Computed values

Q: What does PBE+D3(BJ) give for a neutral Sb vacancy (V_{Sb}) (site 6 of 6) in Sb2SeTe2 (P1) (cell size N_atoms = 30)?
A: The avg. 1NN radial relaxation around the defect (+ outward, − inward) is -0.025 Å and the maximum change in position of a host atom is 0.223 Å.

Q: What does PBE+D3(BJ) give for a neutral Se vacancy (V_{Se}) (next to 3 Pt) in TiPtSe4 (P-3m1) (cell size N_atoms = 24)?
A: The avg. 1NN radial relaxation around the defect (+ outward, − inward) is 0.007 Å and the maximum change in position of a host atom is 0.046 Å.

Task: estimate the DFT-PBEsol result for a neutral Mo vacancy in WMoB4 (P-3m1) (48-atom cell).
Answer: avg. 1NN radial relaxation around the defect (+ outward, − inward) -0.043 Å and maximum change in position of a host atom 0.081 Å

Task: estimate the DFT-r2SCAN result for neutral Cu on the Al site (Cu_{Al}) (next to 4 Al, 2 Cu and 6 Ta) in TaCuAl (Amm2) (cell size N_atoms = 36).
Answer: avg. 1NN radial relaxation around the defect (+ outward, − inward) -0.019 Å and maximum change in position of a host atom 0.122 Å

Q: What does DFT-r2SCAN give for a neutral Te vacancy (V_{Te}) (next to 1 Cd and 3 Hg) in ordered Cd0.5Hg0.5Te (P3m1) (cell size N_atoms = 36)?
A: The avg. 1NN radial relaxation around the defect (+ outward, − inward) is -0.396 Å and the maximum change in position of a host atom is 0.857 Å.

Q: What does DFT-PBEsol give for neutral Ir on the Ca site (Ir_{Ca}) in C15 CaIr2 (cell size N_atoms = 24)?
A: The avg. 1NN radial relaxation around the defect (+ outward, − inward) is -0.086 Å and the maximum change in position of a host atom is 0.200 Å.

Q: What does PBE+D3(BJ) give for a neutral N vacancy (next to 1 Hf and 3 Zr) in HfZrN2Cl2 (R3m) (24-atom cell)?
A: The avg. 1NN radial relaxation around the defect (+ outward, − inward) is 0.016 Å and the maximum change in position of a host atom is 0.115 Å.

Q: What does DFT-PBEsol give for a neutral Nb vacancy (V_{Nb}) in Cr3Si-type Nb3Pt (cell size N_atoms = 32)?
A: The avg. 1NN radial relaxation around the defect (+ outward, − inward) is -0.032 Å and the maximum change in position of a host atom is 0.104 Å.

Task: estimate the DFT-PBE result for a neutral Si vacancy (V_{Si}) (site 4 of 4) in Si clathrate VIII (cell size N_atoms = 46).
Answer: avg. 1NN radial relaxation around the defect (+ outward, − inward) -0.182 Å and maximum change in position of a host atom 0.322 Å

Task: estimate the DFT-r2SCAN result for a neutral S vacancy (V_{S}) (next to 2 Cu and 2 Pt) in PtCuAsS2 (Cmc21) (cell size N_atoms = 30).
Answer: avg. 1NN radial relaxation around the defect (+ outward, − inward) 0.243 Å and maximum change in position of a host atom 0.562 Å

Q: What does PBE+D3(BJ) give for a neutral Se-on-S antisite in 2H-MoSSe (P63mc) (under +1.5% of biaxial strain in the (0001) plane, 24-atom cell)?
A: The avg. 1NN radial relaxation around the defect (+ outward, − inward) is 0.028 Å and the maximum change in position of a host atom is 0.029 Å.

Task: estimate the PBE+D3(BJ) result for a neutral Hg-on-Ge antisite in Hg2GeO4 (Fddd) (28-atom cell).
Answer: avg. 1NN radial relaxation around the defect (+ outward, − inward) 0.435 Å and maximum change in position of a host atom 0.546 Å